DFT results

ωB97M-V//r2SCAN+rVV10 gives the ligand transfer F* + BCl3 → Cl* + BFCl2, which hands Cl to a top Al atom (originally bonded to 3 N and 3 F) on AlN(0001), with three F for every four top Al atoms (1.33 nm² cell) (remark: r2SCAN+rVV10 missed its lab check on barriers; a higher saddle may lie on the way; the polar slab has an unscreened field) a ΔE‡ relative to the adsorbed state of 0.47 eV, an E_TS − E_separated reactants of -1.68 eV and a reverse barrier from the adsorbed products of 0.71 eV.
HSE06 hybrid DFT gives oxygen vacancy with incorporated nitrogen near the interface between amorphous HfO2 and the amorphous InGaZn4O7 beneath it (at a depth of 1.8 Å in amorphous InGaZn4O7 from interface 1) (remark: one site in one model; shallow levels aren't counted; the defect moves or rebonds away from this site; includes a wider rearrangement of the stack; a more oxidized form may be more stable) a stable charge state q at E_F = E_V (amorphous InGaZn4O7) of 5 e.
rev-vdW-DF2 predicts that BH2 adsorbed on Mo(321) precovered with 7.2 Br per nm² (1.11 nm² cell) has a d_min(B–Mo), adsorbate B to surface Mo of 2.22 Å, a d_min(H–Mo), adsorbate H to surface Mo of 1.92 Å and a longest B–H bond in the adsorbed species of 1.45 Å.
DD-r2SCAN predicts that the vacancy-S pair (VAs–SAs) in ZB gallium arsenide (spin state with total moment 0 μB for defect charge +2 and 1 μB for defect charge +1) (remark: one charge is never the lowest (negative U); the pair isn't bound at some charges; such values missed their lab check) has an energy released on relaxing charge state +2 from the equilibrium geometry of charge state +1 to its own of 0.58 eV and an energy released on relaxing charge state +1 from the equilibrium geometry of charge state +2 to its own of 0.53 eV.
HISS predicts that Na on C's site in C (Fd-3m) (net spin 3 μB at charge 0 and 2 μB at charge -1) (remark: the spin is unsure; such values missed their lab check) has an energy released on relaxing charge state 0 from the equilibrium geometry of charge state -1 to its own of 0.11 eV, a Huang–Rhys factor S for relaxation in charge state 0 from the geometry of charge state -1 of 4.9, an effective mode energy in charge state 0, one-dimensional 0/-1 configuration coordinate of 22 meV, an energy released on relaxing charge state -1 from the equilibrium geometry of charge state 0 to its own of 0.23 eV, a Huang–Rhys factor S for relaxation in charge state -1 from the geometry of charge state 0 of 6.1 and an effective mode energy in charge state -1, one-dimensional 0/-1 configuration coordinate of 39 meV.
ωB97X-D3(BJ) gives gaseous Mn(SiH3)(CO)4⁻ (doublet, anion of: tetracarbonyl(silyl)manganese) a Mn-Si internuclear distance of 2.342 Å, a smallest manganese–carbon internuclear separation (central atom to ligand) of 1.782 Å, a longest center-to-ligand Mn–C distance of 1.814 Å, a θ_min(C–Mn–C) of 97 deg, a θ_max(C–Mn–C) of 154 deg and a narrowest C–Mn–Si angle of 82 deg.
PBEsol on HSE06 geometries predicts that the F-Te pair (F_i–Te_Si) in silicon-I (defect charge 0, electron spin 1/2, point symmetry close to C_3v) (remark: the cell is far too small for this state; sensitive to the k-mesh) has a spin population summed over all F atoms of 0.00 electrons, a spin population summed over all Si atoms of 0.97 electrons and a spin population summed over all Te atoms of 0.03 electrons.
harmonic transition-state theory on rev-vdW-DF2 predicts that the reaction Ru(dmpd)2* + H* → Ru(dmpd)* + Hdmpd* on Ru(10-11) (Hdmpd: 2,4-dimethyl-1,3-pentadiene, dmpd: 2,4-dimethylpentadienyl) (remark: this method missed its lab check on barriers; the path may rise further; a lower path, on which other bonds change too, may exist; only an estimate, as no saddle converged) has a base-10 logarithm of the per-site forward rate constant in s⁻¹ at 200 °C and unit coverages of 9.3, a base-10 logarithm of the per-site forward rate constant in s⁻¹ at 300 °C and unit coverages of 9.9, a base-10 logarithm of the per-site forward rate constant in s⁻¹ at 400 °C and unit coverages of 10.3 and a lg(k_rev/s⁻¹) at 300 °C, site-normalised, unit coverages of -18.4.